{"compound": "O monovacancy close to the am-Al2O3/beta-Ga2O3(-201) heterointerface", "system": "6.0 Å into the β-Ga2O3 layer from interface 1, site with 4 gallium neighbours", "method": "hybrid DFT (HSE06)", "remark": "one site in one model; this method missed its lab check", "isotropic Ga-69 hyperfine coupling of the atom with the most spin (charge state +1) [MHz]": 1728.4}
{"compound": "(V_N + 2H) defect near the interface of SiO2 on the polar surfaces of Al0.25Ga0.75N", "system": "1.3 Å into Al0.25Ga0.75N from its metal-face (0001) plane, which forms interface 1 with SiO2", "method": "hybrid DFT (HSE06)", "remark": "one site in one model; its depth differs with its charge; this method missed its lab check", "isotropic Ga-69 hyperfine coupling of the atom with the most spin (charge state -2) [MHz]": 4746.1}